Relaxed structures from a DFT study of an O vacancy near the interface of amorphous ZrO2 on amorphous SiO2

They can include metastable forms and reference structures, such as a clean host or a free molecule. Learned potentials proposed many of the starting structures, and made any amorphous part.

A periodic cell (O299Si70Zr80, charge -2), relaxed in HSE06:
449
Lattice="11 11 0 -11 11 0 0 0 24.5741" pbc="T T T"
Zr -7.692 10.987 0.053
O -3.916 14.772 0.081
Zr -2.913 18.387 0.111
Si -2.997 13.428 0.21
O 7.108 14.652 0.184
Zr -2.944 7.388 0.254
Zr 3.339 10.877 0.255
Si 8.055 13.317 0.262
O 0.724 19.587 0.471
O 0.826 8.885 0.609
O 1.264 14.318 0.607
Zr 4.343 7.716 0.884
O -4.014 12.327 0.89
Zr 1.885 5.256 0.964
Zr -6.694 7.676 0.972
O 7.058 12.195 0.979
O -1.687 13.857 1.095
O -1.673 2.572 1.186
O 6.23 8.011 1.236
O -9.45 11.27 1.24
Zr -0.374 15.669 1.192
Zr -0.171 21.265 1.201
O -4.802 8.098 1.263
O -1.959 8.934 1.343
O 1.683 11.333 1.326
Zr -0.232 10.543 1.448
O -1.974 19.701 1.41
Zr -3.78 10.147 1.453
Zr 7.341 10.116 1.549
O -2.263 16.855 1.453
O -7.041 11.957 1.769
Zr 2.232 2.265 1.94
O 4.025 11.937 1.913
O 3.491 9.283 1.951
O -2.056 11.286 2
O -2.49 6.463 2.051
O -7.764 9.118 2.124
O 9.173 11.072 2.119
Zr 2.264 13.162 2.146
O 0.685 6.276 2.288
O 3.356 6.631 2.306
O 0.646 16.897 2.351
O -6.67 14.43 2.49
O 3.481 17.636 2.536
O 4.181 14.398 2.598
Zr -5.328 12.978 2.726
Zr 5.711 13 2.771
O 2.005 4.24 2.898
O -5.222 10.81 2.932
O 0.146 12.425 2.917
O 0.094 9.245 3.043
O 5.883 10.821 2.987
O -3.617 14.058 2.976
O 7.404 14.051 3.05
O 0.246 20.109 2.964
O 0.36 1.932 3.095
Zr -1.683 1.985 3.118
Zr -3.128 16.03 3.147
Zr 1.568 7.861 3.245
Zr -1.764 12.954 3.164
Zr -1.767 8.17 3.293
O 7.555 9.116 3.332
O -3.488 9.159 3.28
O -1.195 15.176 3.255
Zr 1.758 18.709 3.291
Zr -3.058 5.044 3.391
O -1.253 4.167 3.522
Zr -7.317 10.511 3.499
O 1.512 14.483 3.482
Zr -1.594 19.334 3.465
Zr 3.785 10.52 3.576
O -5.035 16.545 3.633
Zr 3.91 5.072 3.699
O -5.016 5.494 3.829
Zr 4.032 16.098 3.78
O -8.376 12.117 3.983
O 2.558 12.054 3.985
Zr 0.415 5.134 4.154
O -2.644 17.66 4.325
O -0.113 7.196 4.414
O -2.854 11.64 4.408
O 8.203 11.613 4.422
Zr 0.375 16.046 4.39
O 2.79 8.869 4.53
O -0.07 18.154 4.503
O -2.699 6.721 4.615
O 2.213 6.141 4.708
O -8.334 8.798 4.679
O -5.617 12.729 4.688
O 5.329 12.712 4.684
O 2.209 16.99 4.676
Zr -4.322 10.09 4.871
Zr 6.743 10.111 4.898
Zr 1.111 1.894 5.067
Zr 1.126 13.022 5.072
O -6.326 10.176 5.213
O -1 13.352 5.225
O -0.998 2.24 5.33
O -1.807 9.129 5.318
O 4.747 10.206 5.287
O 3.876 3.912 5.377
O 3.86 14.882 5.439
O -1.761 20.085 5.378
O 1.283 3.854 5.526
O 6.179 8.193 5.521
O -3.398 15.409 5.474
O -3.355 4.446 5.619
O 4.51 6.307 5.644
O -4.866 8.191 5.565
O -10.705 11.095 5.713
O 0.289 11.178 5.694
Zr -4.447 17.232 5.651
O 4.465 17.309 5.713
Zr -4.454 6.237 5.875
O 1.251 14.905 5.902
O -0.736 5.374 6.067
Zr -1.797 11.317 6.09
O -0.844 16.305 6.085
Zr -1.222 7.364 6.23
Zr -6.876 8.4 6.234
Zr 4.159 8.387 6.206
Zr 9.197 11.415 6.168
Zr -1.174 18.309 6.3
Zr -6.537 13.205 6.392
Zr 4.448 13.193 6.426
Zr -1.806 3.686 6.606
Zr 2.723 5.204 6.595
Zr -1.986 14.633 6.61
O -3.711 10.653 6.742
O -8.557 12.637 6.723
O 2.416 12.628 6.711
Zr 2.754 16.172 6.686
O 7.312 10.692 6.774
O -2.959 17.734 7.119
O -2.924 6.823 7.236
O 0.465 8.09 7.192
Zr 0.887 10.115 7.229
O -2.6 12.816 7.214
O 8.39 12.896 7.283
O 0.453 19.041 7.254
Zr 0.861 21.072 7.284
O 2.819 9.692 7.414
O 3.191 7.007 7.546
O -8.2 9.704 7.48
O -6.112 11.552 7.628
O 4.893 11.555 7.641
O 3.177 18.021 7.602
O -5.07 13.864 7.682
O 5.901 13.875 7.694
O -1.131 10.35 7.821
O 9.852 10.35 7.856
O 3.426 3.704 8
O -5.906 8.741 8.019
O 5.103 8.735 7.985
O 0.133 3.086 8.063
O 1.261 5.529 8.076
O 3.422 14.679 8.053
O 1.25 16.516 8.135
O -5.155 5.757 8.214
O 0.067 14.01 8.177
O -5.193 16.742 8.249
Zr -4.21 11.953 8.287
Zr 6.789 11.991 8.318
Zr 1.885 2.232 8.62
O -2.103 4.274 8.554
Zr 1.858 13.233 8.635
O -2.169 15.235 8.551
O -10.039 11.421 8.789
O 0.995 11.39 8.783
Zr 1.666 7.425 8.852
Zr 1.685 18.409 8.925
Zr -3.214 17.008 9.037
Zr -3.163 6.018 9.088
Zr -6.97 10.348 9.075
Zr 4.022 10.334 9.05
Zr -0.125 4.639 9.345
Zr -5.889 14.987 9.333
Zr 5.136 14.981 9.345
Zr -6.087 7.365 9.449
Zr 4.905 7.35 9.421
Zr -0.162 15.615 9.352
O -1.213 17.482 9.395
O -1.184 6.484 9.459
O 3.189 8.488 9.747
O 0.427 8.914 9.741
O -4.897 10.433 9.704
O 6.082 10.433 9.709
O -2.561 12.085 9.73
O -7.605 12.297 9.658
O 3.381 12.278 9.65
O -7.797 8.497 9.802
Zr -0.845 10.762 9.803
Zr 10.145 10.758 9.837
O 8.44 12.076 9.764
O 0.426 19.913 9.755
O 6.94 7.586 9.91
O -4.059 7.575 9.956
O 3.8 5.781 10.067
O 3.796 16.785 10.068
O -5.015 13.195 10.176
O 5.996 13.194 10.164
O -4.08 4.582 10.293
O -4.093 15.587 10.287
O 1.418 3.545 10.42
O 1.408 14.545 10.451
O 1.106 6.26 10.587
O 1.084 17.249 10.619
Zr -3.007 13.864 10.682
Zr 8.011 13.864 10.699
O 9.075 9.25 10.793
O -1.911 9.266 10.787
O -1.137 3.693 10.998
O -1.154 14.702 11.013
Zr -0.553 7.656 11.068
Zr 7.058 9.349 11.093
Zr -3.925 9.357 11.103
O 4.02 14.633 11.145
Zr -0.591 18.629 11.052
O -0.133 0.924 11.216
O -0.127 11.937 11.181
O -6.982 14.641 11.156
O 5.122 8.319 11.429
O -7.086 10.591 11.435
O 3.882 10.567 11.428
O -5.862 8.336 11.456
Zr 4.21 12.656 11.537
Zr 2.623 5.076 11.578
Zr -6.749 12.675 11.555
Zr 2.62 16.063 11.573
Zr 0.284 2.619 12.031
O -2.005 6.652 12.122
Zr 0.258 13.614 12.051
O -2.043 17.604 12.059
O -3.655 10.857 12.322
O 7.347 10.852 12.313
Si -6.798 9.308 12.366
Si 4.198 9.289 12.354
O -8.599 12.895 12.517
O 2.39 12.898 12.52
O -3.053 13.375 12.565
O 7.91 13.383 12.572
O 0.432 7.822 12.749
O 0.382 18.757 12.746
O 5.472 12.565 13.034
O 7.27 8.187 13.14
O -5.491 12.588 13.067
O 0.995 4.352 13.16
O 3.483 5.885 13.19
O -3.723 8.22 13.177
O -8.062 8.704 13.176
O 2.966 8.676 13.204
Si -3.937 12.169 13.206
Si 7.027 12.161 13.185
O 0.964 15.323 13.208
O 3.488 16.895 13.167
Si -2.572 7.1 13.536
Si -2.612 18.025 13.48
O -5.789 9.747 13.595
O 5.225 9.728 13.567
O 0.316 1.887 13.906
O 0.318 12.837 13.918
Si -9.152 12.429 13.995
Si 1.86 12.417 14
O -9.029 10.858 14.167
O 2.041 10.852 14.175
Si 0.103 7.609 14.301
Si -4.829 8.68 14.321
Si 6.176 8.651 14.291
O -3.314 16.838 14.318
Si 0.066 18.557 14.302
O -3.24 5.943 14.442
O -1.37 4.181 14.476
O -1.49 7.871 14.472
Si -8.695 9.351 14.533
Si 4.322 17.059 14.531
O -1.539 18.76 14.454
Si 0.231 4.573 14.606
Si 4.322 6.038 14.55
O -5.647 7.326 14.59
O 5.367 7.295 14.564
Si 2.357 9.346 14.559
O -1.389 15.156 14.566
O -3.484 11.887 14.737
O 7.428 11.899 14.729
Si 0.214 15.546 14.659
O -5.961 15.6 14.81
O 5.092 15.646 14.77
O 0.419 6.15 14.875
O 0.413 17.122 14.926
O 1.017 8.654 15.111
O -8.243 13.168 15.087
O 2.775 13.157 15.09
O 0.966 19.643 15.075
Si -2.568 4.807 15.385
Si -2.654 15.792 15.369
O -3.954 9.386 15.49
O 7.044 9.363 15.456
O -7.628 9.314 15.744
O 3.414 9.309 15.783
O 3.511 6.328 15.945
Si -3.306 10.84 15.934
Si 7.606 10.843 15.912
O 3.457 17.296 15.901
O -3.769 3.864 15.961
O 0.684 3.875 15.992
O -3.82 14.813 15.961
O 0.675 14.831 16.038
Si 5.613 14.957 16.141
Si -5.439 14.894 16.175
O 4.954 13.504 16.429
O -1.77 10.864 16.483
O 9.128 10.924 16.469
O -6.114 13.449 16.485
Si -7.67 13.003 16.583
Si 3.421 13.017 16.558
O -2.032 16.594 16.624
O -1.809 5.429 16.67
O 0.221 1.458 17.049
O -7.983 11.516 17.094
O 3.216 11.529 17.114
O 0.337 12.378 17.091
Si -7.653 9.956 17.224
O -4.142 11.302 17.229
O 6.702 11.258 17.179
Si 0.825 2.962 17.309
Si 3.374 9.948 17.263
Si 0.908 13.903 17.331
Si 4.273 6.242 17.38
O -5.966 15.802 17.428
O 5.058 15.863 17.384
Si 4.159 17.222 17.364
O 2.426 2.917 17.574
O 5.496 7.285 17.573
O 2.513 13.909 17.562
O -5.778 7.405 17.66
Si -0.97 11.608 17.692
Si 9.939 11.67 17.663
O -6.231 9.922 17.899
O 4.744 9.733 18.029
Si -2.129 5.716 18.222
O -8.615 9.075 18.168
O 2.323 9.156 18.199
Si -2.055 16.738 18.221
O -3.475 6.541 18.273
Si -4.814 10.411 18.376
Si 6.151 10.368 18.387
O 3.209 6.613 18.536
O -1.823 12.769 18.461
O 9.087 12.806 18.475
O 3.034 17.461 18.501
O 0.072 3.498 18.649
O -3.994 9.05 18.703
O 7.061 9.07 18.714
O 0.197 14.416 18.698
O -0.736 17.513 18.712
O -3.293 17.573 18.73
Si -4.592 7.546 18.751
Si 6.485 7.558 18.822
O 10.316 10.565 18.78
O -0.953 6.562 18.894
O -0.613 10.543 18.864
O -2.247 15.297 18.903
O -2.382 4.333 19.005
Si 2.602 18.865 19.229
Si -1.38 3.111 19.291
Si 2.582 7.94 19.253
Si -1.287 14.074 19.269
O -4.977 11.29 19.695
O 5.994 11.293 19.677
O 1.191 7.535 19.868
O 1.227 18.623 19.967
Si -0.306 18.223 20.095
Si -0.326 7.222 20.217
O -5.048 7.14 20.251
O 5.809 7.244 20.254
Si 9.873 10.198 20.299
O -7.326 8.324 20.36
Si -1.084 10.22 20.39
O -1.121 19.587 20.422
O 3.537 8.43 20.484
O -1.073 8.618 20.585
O 8.389 10.727 20.654
O -2.571 10.765 20.675
O -1.37 2.887 20.904
Si -3.979 11.51 20.926
Si 7.003 11.499 20.906
O -1.332 13.879 20.885
O -3.79 13.098 21.053
O 7.192 13.078 21.063
Si -6.244 7.534 21.274
Si 4.654 7.601 21.318
O 10.888 10.949 21.303
O -0.499 17.158 21.302
O -0.39 6.168 21.446
O -0.091 10.984 21.425
Si -2.66 2.848 21.901
O 3.926 6.277 21.903
Si -2.635 13.88 21.857
O 4.026 17.231 21.878
O -4.677 10.933 22.242
O 6.274 10.925 22.217
O -3.154 15.369 22.205
O -3.215 4.309 22.29
O -5.613 8.479 22.437
O 5.362 8.473 22.506
O 0.917 7.893 22.726
Si -10.598 11.298 22.796
O 0.997 12.995 22.818
O 1.125 18.429 22.801
O 1.037 1.784 22.91
O 2.746 3.913 22.868
Si 0.435 11.463 22.873
O -5.729 15.271 22.861
Si -0.269 17.556 22.863
Si 3.876 5.062 22.987
Si -0.063 6.585 22.991
O 2.621 15.178 23.006
O 5.221 15.222 23.031
O -9.371 10.186 23.076
Si 3.916 16.183 23.123
Si -4.895 9.7 23.23
Si 6.118 9.716 23.242
O 1.761 10.462 23.198
O -7.454 12.346 23.262
O 8.533 13.029 23.292
O -2.444 13.103 23.274
O -1.52 18.438 23.336
Si -4.261 15.685 23.354
Si -4.277 4.602 23.49
Si 2.374 2.474 23.671
O -1.432 7.012 23.682
Si 1.611 19.647 23.727
Si 1.564 8.881 23.78
Si 2.002 13.881 23.75
O -4.254 17.218 23.766
O -4.193 6.122 23.936
O 10.344 10.938 23.938
O -0.194 16.323 23.91
O 0.717 5.563 23.95
O -3.501 9.293 23.951
O 7.503 9.347 23.991
O -7.823 8.699 24.123
O 3.155 8.695 24.059
O -0.531 11.162 24.096
O 3.144 12.86 24.29
O 3.685 5.82 24.453
O -5.728 10.212 24.541
O 5.252 10.222 24.524
O 3.909 17.024 24.487
